A bromine dopant on a tellurium site (BrTe) in GaSiTe$_{4}$ (space group #82) (1/20 substitution) was studied in DFT (r2SCAN), where its lattice constant c equals 10.68 Å, its mean distance from the doped site to its 2 nearest neighbours equals 2.536 Å and its change in volume per atom equals 1.492 %. Within DFT (r2SCAN), the (100) surface of Sc5AsTe5 (space group C2/m) (18.1 Å film) is found to have a density of states within about 0.2 eV of the Fermi level of 0.527 states/eV per atom. Within DFT (r2SCAN), Ir$_{3}$Ni intermetallic (space group #69) is found to have a lattice constant a of 5.321 Å, a lattice constant b of 5.323 Å, a lattice constant c of 7.598 Å, a density of 19.61 g/cm³, a mean distance to the nearest neighbour of 2.660 Å and a mean distance from Ni to its 12 nearest neighbours of 2.669 Å. Within DFT (PBEsol), the ordered PbSnSe$_{0.5}$Te$_{1.5}$(10$\bar{1}$0) surface (space group #166) (film thickness 3.8 Å) is found to have a surface energy of 0.42 J/m². Within PBE0, Cu substituting for V in α-V2O5 (space group Pmmn) (1 in 8) (remark: doubtful) is found to have a calculated widest gap near the Fermi level of 2.546 eV. In experiments on undoped V2O5 (Pmmn), the band gap is 2.23 eV. A copper dopant on a hafnium site (CuHf) (6-fold site) in hafnium silicide Hf$_{3}$Si$_{2}$ (space group #127) (1/18 substitution) was studied in DFT (r2SCAN), where its substitution energy equals 3.11 eV. the PbGe$_{2}$F$_{6}$(010) surface (space group #12) (film thickness 10.4 Å) was studied in hybrid DFT (HSE06), where its electron affinity equals 1.82 eV. FeCo$_{5}$Ga$_{4}$ intermetallic (space group #123) was studied in DFT (PBEsol), where its lattice constant a equals 2.833 Å, its lattice constant c equals 14.19 Å, its density equals 9.177 g/cm³, its mean distance to the nearest neighbour equals 2.447 Å and its shortest distance between two atoms equals 2.417 Å. An arsenic dopant on a bismuth site (AsBi) in Mg$_{2}$InBi intermetallic (space group #123) (1/8 substitution) was studied in DFT (r2SCAN), where its lattice constant a equals 4.844 Å, its lattice constant c equals 4.172 Å, its mean distance from the doped site to its 12 nearest neighbours equals 3.162 Å and its change in volume per atom equals -1.731 %. Within hybrid DFT (HSE06), a neutral zinc-site vacancy (VZn) (site 2 of 3) in Ba$_{4}$PdZn$_{3}$ intermetallic (space group #25) (simulation box of 32 atoms) is found to have a density of states within about 0.4 eV of the Fermi level of 0.729 states/eV per atom. Within HSE06+D3(BJ), a neutral Cu interstitial in Bi3SbSTe5 (space group Cm) (30-atom cell, from the pure elements) (remark: doubtful: it includes the strain energy of another functional's geometry) is found to have a formation energy of 0.75 eV. Within DFT-LDA, the Ba$_{2}$MgSeO$_{6}$(110) surface (space group #225) (film thickness 11.2 Å) (remark: doubtful: it includes the strain energy of another functional's geometry) is found to have a surface energy of 1.30 J/m². The (100) surface of TiGeO4 (space group C2/m) (9.3 Å film) was studied in hybrid DFT (HSE06), where its calculated smallest direct gap equals 3.963 eV. The neutral hydrogen self-interstitial (H$_\text{i}$) in CsKSiH$_{6}$ (space group #216) (72-atom supercell, elemental reference states) was studied in MACE-MPA-0 (machine-learned potential), where its formation energy equals 0.28 eV. Within AM05, a neutral Rh vacancy in CaMg2Rh (space group Pnma) (32-atom cell, from the pure elements) (remark: doubtful: it includes the strain energy of another functional's geometry) is found to have a formation energy of 1.36 eV. A selenium dopant on a tellurium site (SeTe) (site 3 of 8) in hafnium zirconium platinum telluride HfZr$_{2}$PtTe$_{8}$ (space group #156) (1/32 substitution) was studied in rVV10, where its density of states within about 0.4 eV of the Fermi level equals 0.301 states/eV per atom. An ultrathin sheet of ordered Sn$_{0.8}$Ge$_{0.2}$SSe (space group #8) (N = 2 layers) was studied in PBEsol+D3(BJ), where its calculated band gap equals 0.54 eV. Within hybrid DFT (HSE06), the ordered Ta$_{0.5}$Nb$_{0.5}$W(110) surface (space group #123) (film thickness 11.3 Å) (remark: doubtful: it includes the strain energy of another functional's geometry) is found to have a surface energy of 3.12 J/m². Within rev-vdW-DF2, the tetragonal zircon BiVO$_{4}$(100) surface (space group #141) (film thickness 11.0 Å) is found to have an ionization energy of 7.65 eV. the vanadium molybdenum antimonide V$_{3}$Mo$_{3}$Sb$_{2}$ (space group #155) was studied in DFT (r2SCAN), where its lattice constant a equals 7.067 Å, its lattice constant c equals 8.635 Å, its density equals 9.126 g/cm³, its mean distance to the nearest neighbour equals 2.561 Å and its shortest distance between two atoms equals 2.497 Å. Within DFT (PBEsol), a neutral oxygen-site vacancy (VO) (site 3 of 6) in Cd$_{3}$B$_{2}$O$_{6}$ (space group #2) (44-atom supercell, elemental reference states) is found to have a formation energy of 4.76 eV. MnPt4Zn3 (space group Pmmm) was studied in hybrid DFT (HSE06), where its density of states within about 0.4 eV of the Fermi level equals 0.183 states/eV per atom, its spin polarisation near the Fermi level equals -7.00 %, its shear modulus (Hill average) equals 72.50 GPa, its Young's modulus (Hill average) equals 191.6 GPa, its largest spin moment on one atom equals 4.393 μB and its Poisson's ratio (Hill average) equals 0.322. The (100) surface of HfTaNb intermetallic (space group #107) (film thickness 6.7 Å) was studied in DFT (r2SCAN), where its mean distance to the nearest neighbour equals 2.757 Å, its distance between the film's outermost nuclei equals 4.904 Å and its shortest distance between two atoms equals 2.656 Å. The (11$\bar{2}$0) surface of zirconium chromium aluminum carbide ZrCrAlC (space group #187) (film thickness 4.6 Å) was studied in DFT (r2SCAN) (remark: doubtful: it includes the strain energy of another functional's geometry), where its surface energy equals 2.05 J/m².